First-principles data

PBE+SOC predicts that cubic germanium monoselenide (at 2 gigapascals) (remark: doubtful: so small a gap may close between the k-points) has a calculated bandgap of 0.07 eV. When GeSe (orthorhombic, Pnma) at ambient pressure is measured, the band gap is 1.16 eV.

GW (G₀W₀@PBE) gives In<sub>2</sub>Si<sub>2</sub>O<sub>7</sub> (indium pyrosilicate) in C2/m a calculated bandgap of 4.69 eV.

HSE06@PBE gives Sn3GeSi2N8 in Pm (+1.5% biaxial strain in the (100) plane) a calculated bandgap of 2.29 eV.

HSE06 hybrid DFT gives ZrSn<sub>3</sub>S<sub>3</sub>Se<sub>5</sub> in Pm (remark: doubtful: the step to a band edge, which was taken from another method's bands, may not hold here) a calculated bandgap of 0.23 eV.

HSE06@PBE gives ordered SrHf<sub>0.5</sub>Zr<sub>0.5</sub>O<sub>3</sub> in P4/mmm (at 10 gigapascals) a calculated bandgap of 5.48 eV.

HSE06@PBE gives ordered WSe<sub>1.25</sub>Te<sub>0.75</sub> in P3m1 a calculated bandgap of 0.69 eV.

rSCAN gives ZrO2 in P42/nmc a calculated bandgap of 4.58 eV. As measured, it has a band gap of 5.8 eV (tetragonal).

HSE06@PBE predicts that Sb<sub>2</sub>Se<sub>3</sub> (antimony(III) selenide) in Pnnm has a calculated bandgap of 0.68 eV. Experiment gives Sb2Se3 (Pnma) a band gap of 1.2 eV (300 K).

HSE06 hybrid DFT predicts that ScSbSe2Te in R3m has a calculated bandgap of 1.40 eV.

LDA+U predicts that Ba<sub>3</sub>VMnO<sub>8</sub> in R3m (fixed Sr<sub>3</sub>VMnO<sub>8</sub> cell) has a calculated bandgap of 1.74 eV.

HSEsol predicts that CuPt-ordered In<sub>0.5</sub>Ga<sub>0.5</sub>As in R3m has a calculated bandgap of 0.41 eV. In the lab, In0.5Ga0.5As (alloy, F-43m) shows a band gap of 0.72 eV (polycrystal, 300 K, direct, n = 5e16 to 2.5e18 cm-3, photoconductivity).

PBE0@PBE predicts that ordered Hf<sub>0.25</sub>Zr<sub>0.75</sub>O<sub>2</sub> in Amm2 has a calculated bandgap of 6.87 eV.

WC gives ordered In<sub>0.5</sub>Ga<sub>0.5</sub>P in P3m1 (biaxially strained by +4.5% in the (0001) plane) a calculated bandgap of 0.18 eV. As measured, unstrained In0.5Ga0.5P (phase not stated) has a band gap of 1.8 eV.

GW (G₀W₀@PBE) gives ordered Sn<sub>0.5</sub>Ge<sub>0.25</sub>Si<sub>0.25</sub>O<sub>2</sub> in Pm (+1.5% equibiaxial strain in (001), other strain components zero) a calculated bandgap of 2.82 eV.

DFT (PBE) gives ordered Si<sub>1.5</sub>Ge<sub>1.5</sub>N<sub>4</sub> in Pm a calculated bandgap of 3.08 eV.

HSE06 hybrid DFT predicts that TiGe in F-43m has a calculated bandgap of 0.57 eV.

DFT (PBEsol) gives TaNb3Sb4 in Pmm2 a calculated bandgap of 0.00 eV.

GW (G₀W₀@PBE) predicts that Ge<sub>3</sub>TiO<sub>8</sub> in P2/m has a calculated bandgap of 3.20 eV.

GW (G₀W₀@PBEsol) gives matlockite-type yttrium oxide chloride a calculated bandgap of 6.86 eV.

rev-vdW-DF2 predicts that ordered WS<sub>1.5</sub>Se<sub>0.5</sub> in P-6m2 (P-6m2 ordering, 20% unlike pairs) has a calculated bandgap of 0.47 eV.

HSE06@PBE gives GeSi3O8 in P-4m2 a calculated bandgap of 6.56 eV.

DFT-LDA gives Ti2AgCu in P4mm (+2.25% shear strain between [001] and [100]) a calculated bandgap of 0.00 eV.

DFT (PBEsol) predicts that Ti2PtPdSi2 in Pmn21 (+2.4% uniaxial strain along [001], other dimensions held) has a calculated bandgap of 0.00 eV.

HSE06+D3(BJ) gives ordered SnS<sub>1.5</sub>Se<sub>0.5</sub> in Cm a calculated bandgap of 1.30 eV.

DFT (PBEsol) gives Ba<sub>2</sub>LaCu<sub>2</sub>VO<sub>8</sub> in P4/mmm a calculated bandgap of 0.00 eV.

HSE06 hybrid DFT predicts that HfSnI<sub>8</sub> in P2 has a calculated bandgap of 1.19 eV.

HSE03 predicts that ordered CdSe<sub>0.375</sub>Te<sub>0.625</sub> in Pm (-3.6% axial strain in the [010] direction) has a calculated bandgap of 0.78 eV.

DFT-LDA gives In2AlP3 in P3m1 (-0.8% uniaxial strain along [0001]) a calculated bandgap of 0.89 eV.

r2SCAN meta-GGA predicts that ordered In<sub>0.5</sub>Ga<sub>0.5</sub>AlO<sub>3</sub> in R3 (+2.4% axial strain in the [0001] direction) has a calculated bandgap of 3.72 eV.

DFT (PBE) gives cubic silver tantalate (fixed KTaO<sub>3</sub> cell) a calculated bandgap of 1.72 eV.

BLYP gives In4N2PSb in Cm a calculated bandgap of 0.00 eV.

LDA (VWN) gives zinc-blende beryllium sulphide a calculated bandgap of 2.93 eV. Experiment gives BeS (F-43m) a band gap of 5.5 eV.